Compound  Symmetry  System  Functional  Remark  Result
the aqueous conversion of [La(HPO4)(H2O)8]⁺ (capped square antiprismatic, singlet, ligand bound by 1 phosphoryl O, protonated at phosphoryl O) to [La(HPO4)(H2O)7]⁺ (dodecahedral, singlet, ligand bound by 1 phosphoryl O, protonated at phosphoryl O)  -  balanced by liquid water; ligand, in any protonation state: phosphate  LC-ωPBE-D3(BJ)/SMD//B3LYP-D4 with no outer waters  not checked against measurements  standard Gibbs energy change at 25 °C -4.7 kJ/mol
Si(110) surface with each outermost Si atom capped by one H atom  -  C atom (in C5H9O2; bonded to H and 2 C) of reacted acetylacetone (enol) (turned into C5H9O2 (with H from the slab, on Si)), adsorbed at a surface density of 0.80 × 10¹⁴ per cm²  PBEsol ΔSCF on r2SCAN+rVV10 geometries  other products may be lower  core-level C 1s binding energy (from the vacuum level of the adsorbate-free surface, calibrated to one measured line) 288.77 eV
H + SiCl(CH₃)₃ → HCl + Si(CH₃)₃ (abstraction, gas phase)  -  -  r2SCAN-D4//ωB97X-D3(BJ)  -  reaction enthalpy at 298 K 56.5 kJ/mol
wurtzite GaN  -  Co interstitial defect, charge +1, spin 1, about C3v symmetry, nucleus: Ga with 4 N at 1.94 to 1.96 Å, 3.81 Å from the atom with the most spin, mean of 3 alike  PBEsol on HSE06 geometries  -  quadrupole coupling eQVzz/h of ⁶⁹Ga -2.86 MHz; net spin on the atom (in its Voronoi cell) 0.002 electrons
Ge-I  -  substitutional N atom next to a substitutional N atom, at the measured lattice, charge 0, atom: Ge with 1 N at 1.94 Å and 3 Ge at 2.46 to 2.52 Å, 1.9 Å from the defect  r2SCAN ΔSCF  such values missed their lab check; one k-point can split like atoms by about 0.3 eV  core-level Ge 2p binding-energy shift (relative to the perfect crystal) 0.45 eV; initial-state part of the Ge 2p shift (relative to the perfect crystal) 0.30 eV; final-state (screening) part of the Ge 2p shift (relative to the perfect crystal) 0.15 eV
an O vacancy with added 2 H near the interface of amorphous SiO2 on amorphous InGaZnO4 (model 2)  -  0.5 Å into the amorphous InGaZnO4 from interface 1  HISS  one site in one model; includes a wider rearrangement of the stack; a lower structure may be missing; the passivant doesn't stay bonded at the defect; a nearby site is lower; a lower state of another sort isn't counted; an unsure charge correction; not checked against measurements  binding energy (positive if bound) relative to 2 free H atoms (Fermi level at the VBM of amorphous InGaZnO4) 11.10 eV; binding energy (positive if bound) relative to 2 free H atoms (Fermi level at mid-gap of amorphous InGaZnO4) 7.55 eV
gas-phase reaction HfI(OMe)3 → Hf(OMe)3 + I  -  -  a collision-limit estimate on PBE0-D3(BJ)  not checked against measurements  log10 of an upper bound on the high-pressure rate constant in s⁻¹ (200 °C) -22.0; log10 of an upper bound on the high-pressure rate constant in s⁻¹ (300 °C) -14.9; log10 of an upper bound on the high-pressure rate constant in s⁻¹ (400 °C) -9.8
In-Ga-O in the amorphous phase (In:Ga at. ratio 1:1)  -  H atom (nearest O at 0.968 and 2.16 Å; its O has Ga at 2.15 Å (which has 5 O), Ga at 2.17 Å (5 O), In at 2.31 Å (5 O)) at interstitial H (charge 0; as a hydroxyl; nearest metals Ga at 2.4 Å, Ga at 2.6 Å, In at 2.7 Å, In at 2.8 Å and Ga at 2.8 Å)  r²SCAN  a learned potential made the glass; this form is never the stable one in HSE06  net s spin on the atom (in its PAW sphere) -0.001 electrons
beta-Si₃N₄  -  substitutional C impurity at the Si site next to a substitutional P impurity at the Si site, charge 0, spin 1/2, about C1 symmetry, nucleus: C with 3 N at 1.44 to 1.46 Å, part of the defect and with the most spin  r2SCAN on HSE06 geometries  in a test radical the isotropic part was over 25% off the all-electron value  isotropic ¹³C hyperfine coupling a 229 MHz; axial ¹³C hyperfine coupling b (A∥ = a + 2b) 82.8 MHz
gaseous InCl2(PH3)  -  name: dichloro(phosphine)indium  binary-encounter-Bethe (BEB) theory on Hartree-Fock orbitals with an ωB97M-V threshold  not checked against measurements  peak total electron-impact ionization cross section 14.8 Å²; electron energy at the peak of the ionization cross section 68 eV
fifth intermediate in the aqueous cleavage of the Si-N bond of Si(NH2)2F-N(SiH3)2 (a cluster model of silicon nitride) by water (helped by H3PO4)  -  3 further explicit waters, etchant at 1 mol/L, associative path; at this point: adduct  ωB97M-V/SMD//B3LYP-D4  -  Si-N Wiberg bond order (bond to the leaving group) 0.60; intrinsic atomic orbital charge on the central Si 1.79 e; intrinsic atomic orbital charge on the leaving N -1.32 e
gas-phase dissociative ionization e⁻ + RuCpEt(CO)2 → RuCp(CO)2⁺ + C2H5 + 2 e⁻  -  -  r2SCAN-D4//ωB97X-D3(BJ)  not checked against measurements  thermochemical threshold energy at 0 K 9.10 eV
alpha-Al₂O₃  R-3c  -  optB88-vdW//rev-vdW-DF2  not checked against measurements  harmonic enthalpy of formation at 298 K (from solid Al and O2 gas at 1 bar) -3.313 eV/atom
amorphous In-Ga-Zn-O (In:Ga:Zn = 3:2:1)  -  O atom (bonded to 2 Ga and 1 Zn; 3.29 Å from the defect) at interstitial H (charge -1; as a hydroxyl; nearest metals Zn at 2.6 Å, Ga at 2.6 Å, In at 2.8 Å, Ga at 2.9 Å and Zn at 3.3 Å)  HSE06 on r2SCAN geometries  such values missed their lab check; a learned potential made the glass; metals trap two of the electrons, and in HSE06 such forms are almost never as stable as charge +1; includes a lasting rearrangement of the glass  quadrupole coupling C_Q of ¹⁷O -4.45 MHz
a-InGaZnO₄ cooled at a rate of 270 × 10¹² K/s  -  O atom (neighbours Zn at 1.98 Å (which has 5 O), In at 2.05 Å (4 O), In at 2.13 Å (5 O); 2.74 Å from the defect) at interstitial H (charge -1; as H on metal; nearest metals Zn at 1.7 Å, In at 1.9 Å, Ga at 2.9 Å, In at 3.1 Å and Ga at 3.5 Å)  r2SCAN ΔSCF  not checked against measurements; a learned potential made the glass; usually not the lowest form at this charge; includes a lasting rearrangement of the glass; without the cell's charged background, about 0.2 eV higher per unit of positive charge  core-level O 1s binding-energy shift (relative to its element's mean in the defect-free film) -1.06 eV
cubic Sc₄Rh₇Ge₆  Im-3m  relaxed using the r2SCAN functional  r2SCAN+SOC + Boltzmann transport with a constant relaxation time  the same calculation in r2SCAN missed its lab check on Hall coefficients for a constant mean free path  ordinary weak-field Hall coefficient at 295 K (negative if electron-like) 0.692 ×10⁻¹⁰ m³/C